{"compound": "second transition state in the aqueous oxidation of the Ge-Ge bond of Ge(OH)F2-GeH3 (a cluster model of germanium) by peracetic acid", "system": "3 further explicit waters, etchant at 1 mol/L, multistep oxidation; at this point: H transfer", "method": "B3LYP-D4/C-PCM", "Ge-Ge distance (bond to the leaving group) [Å]": 6.785, "magnitude of the imaginary frequency [cm-1]": 533}
{"compound": "first intermediate in the aqueous oxidation of the Ge-Ge bond of Ge(OH)2-Ge on an edge of a ten-atom cage cut from germanium and capped with H, as on a (100) face (a cluster model of germanium) by peracetic acid", "system": "3 further explicit waters, etchant at 1 mol/L, multistep oxidation; at this point: adduct", "method": "B3LYP-D4/C-PCM", "Ge-Ge distance (bond to the leaving group) [Å]": 2.463}